- a-InGaZnO (In:Ga:Zn = 10:1:1), metal atom (of those within 4 Å) whose 1s level changes most at interstitial H (charge +1): r2SCAN ΔSCF (remark: not checked against measurements; a learned potential made the glass) site-to-site variation (1σ) in the Zn 2p core-level shift across the 5 sites where the atom in question is Zn 0.17 eV
- a-InGaZnO (In:Ga:Zn = 1:3:2), metal with a share of the trapped electrons at an O vacancy holding one H (charge -1; with two electrons trapped on metals): HSE06 ΔSCF on r2SCAN geometries (remark: not checked against measurements; a learned potential made the glass; most sites may ionize in a larger cell; some sites include a lasting rearrangement of the glass; most sites are probably less stable than at charge +1) site-to-site variation (1σ) in the Zn 2p core-level shift across the 5 sites where the atom in question is Zn 0.56 eV
- amorphous In-Ga-Zn oxide (In:Ga:Zn = 4:1:1), random atom, defect-free: LAK ΔSCF on r2SCAN geometries (remark: not checked against measurements; a learned potential made the glass) site-to-site variation (1σ) in the Zn 2p core-level shift across 8 sites 0.23 eV, Zn 2p core-level shift (CLS) averaged over the 5 sites with 4 O as bonded neighbours and referenced to the mean Zn binding energy in the defect-free film 0.02 eV, Zn 2p core-level shift (CLS) averaged over the 3 sites with 5 O as bonded neighbours and referenced to the mean Zn binding energy in the defect-free film -0.11 eV
- a-InGaZnO (In:Ga:Zn = 5:1:6), metal atom (of those within 4 Å) whose 1s level changes most at an O vacancy (charge +2): LAK ΔSCF on r2SCAN geometries (remark: not checked against measurements; a learned potential made the glass; some sites include a lasting rearrangement of the glass) site-to-site variation (1σ) in the Zn 2p core-level shift across the 8 sites where the atom in question is Zn 0.40 eV
- a-InGaZnO (In:Ga:Zn = 1:1:2), nearest metal to an H on metal at an O vacancy holding one H (charge -1; with two electrons trapped on metals): HSE06 ΔSCF on r2SCAN geometries (remark: not checked against measurements; a learned potential made the glass; most sites may ionize in a larger cell; most sites include a lasting rearrangement of the glass; most sites are probably less stable than at charge +1) site-to-site variation (1σ) in the Zn 2p core-level shift across the 7 sites where the atom in question is Zn 0.33 eV
- a-InGaZnO (In:Ga:Zn = 2:1:2), metal with a share of the trapped electrons at interstitial H (charge -1; with two electrons trapped on metals): LAK ΔSCF on r2SCAN geometries (remark: not checked against measurements; a learned potential made the glass; some sites may ionize in a larger cell; most sites include a lasting rearrangement of the glass; most sites are probably less stable than at charge +1) site-to-site variation (1σ) in the Zn 2p core-level shift across the 9 sites where the atom in question is Zn 0.42 eV
- InGaZnO<sub>4</sub> quenched into the amorphous state at 3 K ps⁻¹, nearest metal to an H on metal at an O vacancy holding one H (charge -1; with two electrons trapped on metals): HSE06 ΔSCF on r2SCAN geometries (remark: not checked against measurements; a learned potential made the glass; some sites may ionize in a larger cell; most sites are probably less stable than at charge +1) site-to-site variation (1σ) in the Zn 2p core-level shift across the 7 sites where the atom in question is Zn 0.26 eV
- a-InGaZnO (In:Ga:Zn = 2:1:3), nearest metal to an H on metal at interstitial H (charge -1): r2SCAN ΔSCF (remark: not checked against measurements; a learned potential made the glass; some sites aren't minima in HSE06; most sites probably have a lower form) site-to-site variation (1σ) in the Zn 2p core-level shift across the 4 sites where the atom in question is Zn 0.45 eV
- amorphous indium-zinc oxide (1:1 In:Zn), nearest metal to an H on metal at interstitial H (charge -1): r2SCAN ΔSCF (remark: not checked against measurements; a learned potential made the glass; some sites may ionize in a larger cell; some sites include a lasting rearrangement of the glass; most sites probably have a lower form) site-to-site variation (1σ) in the Zn 2p core-level shift across the 10 sites where the atom in question is Zn 0.27 eV
- a-InGaZnO (In:Ga:Zn = 4:2:3), metal with a share of the trapped electrons at an O vacancy holding one H (charge -1; with two electrons trapped on metals): LAK ΔSCF on r2SCAN geometries (remark: not checked against measurements; a learned potential made the glass; most sites may ionize in a larger cell; most sites are probably less stable than at charge +1) site-to-site variation (1σ) in the Zn 2p core-level shift across the 4 sites where the atom in question is Zn 0.22 eV
- a-InGaZnO (In:Ga:Zn = 5:1:3), metal with a share of the trapped electrons at interstitial H (charge -1; with two electrons trapped on metals): LAK ΔSCF on r2SCAN geometries (remark: not checked against measurements; a learned potential made the glass; most sites may ionize in a larger cell; most sites include a lasting rearrangement of the glass; most sites are probably less stable than at charge +1) site-to-site variation (1σ) in the Zn 2p core-level shift across the 5 sites where the atom in question is Zn 0.12 eV
- amorphous In-Zn oxide (In:Zn = 2:1), nearest metal to an H on metal at interstitial H (charge -1): HSE06 ΔSCF on r2SCAN geometries (remark: not checked against measurements; a learned potential made the glass; most sites probably have a lower form) site-to-site variation (1σ) in the Zn 2p core-level shift across the 4 sites where the atom in question is Zn 0.21 eV